Simulation summary

Sr2CN2ClBr [Cm], Ga replacing C, doped with 25% gallium by DFT (LDA) → net spin moment of the cell 1 μB, largest spin moment on one atom 0.214 μB
CaMgCu [P21/c], In substituting for Mg, 1 in 8 by r2SCAN+SOC → density of states within about 0.4 eV of the Fermi level 0.523 states/eV per atom
TaRh2(001) slab [Pnma], 4.1 Å thin film by DFT-HSE06 (remark: doubtful: it includes the strain energy of another functional's geometry) → surface energy 2.42 J/m²
Hf3MoS4Te2Se2 [Cm] by DFT-PBEsol → density of states within about 0.4 eV of the Fermi level 0.486 states/eV per atom, energy of mixing from Hf2S2TeSe and Mo2S2TeSe in the Imm2 structure 93.25 meV/atom
TiW4 [I4/m], (110) surface, 19.9 Å film by DFT-HSE06 (remark: doubtful: it includes the strain energy of another functional's geometry) → surface energy 4.15 J/m²
Ba2AgLiTe2F2 [P-4m2] by M05 → calculated band gap 3.89 eV
NiCuAl2(110) slab [Fm-3m], 4.1 Å thin film by DFT-PBEsol → work function 4.74 eV
Mg2YAu(001) slab [Cmcm], 12.0 Å thin film by DFT-PBEsol → calculated band gap 0.00 eV
Ti3Co5 [Cmmm], Mo substituting for Ti (8-fold site), 1 in 12 by DFT-PBEsol → density of states within about 0.4 eV of the Fermi level 0.803 states/eV per atom, spin polarisation near the Fermi level -4.82 %, largest spin moment on one atom 0.272 μB
CaCoPdGe2(100) slab [I-4m2], 4.1 Å thin film by DFT-HSE06 (remark: doubtful) → work function 4.11 eV
Ba2PtZn3Ga4 [P-4m2], Ni substituting for Pt, 1 in 4 by DFT-r2SCAN → density of states within about 0.4 eV of the Fermi level 0.467 states/eV per atom
CsRbPtC2 [P3m1], neutral Cs-on-Rb antisite, 30-atom cell, from the pure elements by DFT-PBEsol → defect formation energy -0.11 eV
Hf3AlC2 MAX phase [P6_3/mmc], neutral vacancy on the Hf sublattice (6-fold site), 36-atom supercell, referenced to the pure elements by PET-MAD-S 1.6 (machine-learned potential) → defect formation energy 6.97 eV
c-BN, Pb replacing B, substituted fraction x = 1/27 by DFT-r2SCAN → substitution energy 16.86 eV
FeIr2Rh, film, in (100) orientation,, thickness ≈ 8 Å, indexed as {110} in the underlying tetragonal cell, Co substituted for the outermost Fe by DFT-HSE06 (remark: doubtful) → work function 4.93 eV
Na2MnSnO4 [P2/m], Fe substituting for Mn, 1 in 4 by DFT-HSE06 → density of states within about 0.4 eV of the Fermi level 0.004 states/eV per atom, net spin moment of the cell 19 μB, largest spin moment on one atom 4.422 μB
MgSe2 [C2/m] by DFT-HSE06 (remark: doubtful: it includes the strain energy of another functional's geometry) → energy of formation -0.84 eV per atom
ScAg2Sb [P4/mmm], Ta substituting for Sc, 1 in 8 by DFT-r2SCAN → lattice constant a 4.099 Å, lattice constant c 4.760 Å, mean distance from the doped site to its 12 nearest neighbours 3.030 Å, change in volume per atom -1.321 %
ScMn6Ge6 [P6/mmm], Si replacing Ge (site 3 of 3), substituted fraction x = 1/18 by DFT-PBEsol → density of states within about 0.4 eV of the Fermi level 0.596 states/eV per atom, spin polarisation near the Fermi level 13.69 %, net spin moment of the cell 32.83 μB, largest spin moment on one atom 1.973 μB
beta-Y2Si2O7 [C2/m], Ba replacing Y, substituted fraction x = 1/6 by r2SCAN+D3(BJ)-ATM → substitution energy 4.93 eV
Ti5NbC3 [C2/m], Ag replacing Ti (site 2 of 4), substituted fraction x = 1/20 by DFT-HSE06 → density of states within about 0.4 eV of the Fermi level 0.416 states/eV per atom
YNbN2 [Pnma], (100) surface, 8.4 Å film by DFT-r2SCAN → mean distance to the nearest neighbour 2.053 Å, distance between the film's outermost nuclei 7.221 Å, shortest distance between two atoms 1.809 Å
Ge3Si [Cmcm] by DFT-HSE06 → calculated widest gap near the Fermi level 0.826 eV, calculated gap between filled and empty levels 0.826 eV
HfS3 [P2_1/m], vanadium replacing Hf, substituted fraction x = 1/8 by r2SCAN+D3(BJ)-ATM → substitution energy 2.64 eV
CaYPd4Al2 [P-6m2], La replacing Y, substituted fraction x = 1/4 by DFT-HSE06 → substitution energy 0.39 eV
ordered Mg0.5Cd0.5Te(11-20) slab [R3m], 4.6 Å thin film by DFT (LDA) → calculated band gap 2.54 eV
Sr2Pd4CuGe3 [C222], Fe replacing Pd (site 2 of 3), substituted fraction x = 1/12 by DFT-PBEsol → substitution energy 1.08 eV
HgGaAlS3Se [P1], neutral Se on the Hg site, periodic cell with 35 atoms by DFT-r2SCAN → mean outward shift of the defect site's first shell of neighbours 0.049 Å, largest shift of a host atom 0.176 Å
Rb2OsF6 [P-3m1], neutral Rb vacancy, 27-atom cell, from the pure elements by MS-B86bl (remark: doubtful: it includes the strain energy of another functional's geometry) → defect formation energy 2.73 eV
Ta5Pd [P4/mmm], (101) surface, 12.4 Å film by DFT-HSE06 → work function 3.63 eV
Ba2NbMoO6 [Fm-3m] by PBEsol+DMFT → largest lasting moment of a d shell in the paramagnet 2.608 μB, largest instantaneous moment of a d shell 2.821 μB
Sn2CGe [Pmc21] by DFT-PBEsol → volume 21.4 Å³ per atom